Simulation summary

r²SCAN+D3(BJ)-ATM run on ordered Sc0.5Al0.5N (R3m, rhombohedral), C_N defect (next to 4 Sc), 1 in 16 finished: ΔE_sub = 4.97 eV
PET-MAD-S 1.6 (machine-learned potential) run on BaLaSi2 (P21/m, monoclinic), Sr_Ba defect, 1 in 8 finished: ΔE_sub = 0.06 eV
BEEF-vdW run on Hg2Zn2S3Te (Pm, monoclinic), Br_S defect (site 3 of 6), 1 in 12 finished: ΔE_sub = 0.02 eV
PBEsol run on L12 FePd3 (Pm-3m), Re substituting for Pd, 1 in 24 (remark: doubtful) finished: ΔE_sub = 1.00 eV
rev-vdW-DF2 run on AgC4N3 (Cm, monoclinic), Se_C defect (site 3 of 3), 1 in 16 (remark: doubtful: it relaxed to a cell whose proportions differ from the given one's by over 8%) finished: ΔE_sub = 1.99 eV
PET-MAD-S 1.6 (machine-learned potential) run on Au3Ag7In2 (P3m1, trigonal), Zn_Ag defect (site 1 of 7), 1 in 28 finished: ΔE_sub = 0.00 eV
SOGGA run on zinc-blende ZnO, Mn_Zn defect, 1 in 27 (remark: doubtful: it includes the strain energy of another functional's geometry) finished: ΔE_sub = 0.48 eV
r²SCAN+rVV10 run on Ca4PdAg (P4/mcc, tetragonal), Ni_Pd defect, 1 in 4 finished: ΔE_sub = 1.61 eV
PBEsol run on HfZrNb2N4 (P3m1), Bi substituting for Nb (site 1 of 2), 1 in 8 finished: ΔE_sub = 6.23 eV
PET-OMat-S (machine-learned potential) run on rhombohedral GeTe, Ti_Ge defect, 1 in 16 finished: ΔE_sub = -0.28 eV
r2SCAN run on Ga7P2As2Sb3 (P1), Cd substituting for Ga (next to 4 Sb), 1 in 14 finished: ΔE_sub = 0.86 eV
HSE06 run on InAl3N2P2 (P3m1, trigonal), Si_Al defect (site 2 of 3), 1 in 12 (remark: doubtful: it includes the strain energy of another functional's geometry) finished: ΔE_sub = 2.53 eV
PBEsol+SOC run on alpha-Sn (Fd-3m), Rh substituting for Sn, 1 in 32 (remark: doubtful: it includes the strain energy of another functional's geometry) finished: ΔE_sub = 0.97 eV
PET-OMAD-S (machine-learned potential) run on TaTe4 (C2/c, monoclinic), Mg_Ta defect, 1 in 6 finished: ΔE_sub = 0.29 eV
LDA run on Sb4AsTe7 (P-3m1, trigonal), Ge_As defect, 1 in 4 (remark: doubtful: it includes the strain energy of another functional's geometry) finished: ΔE_sub = -0.46 eV
vdW-DF-cx run on Ir4Cu (I4/m, tetragonal), Au_Cu defect, 1 in 8 (remark: doubtful: it includes the strain energy of another functional's geometry) finished: ΔE_sub = 1.03 eV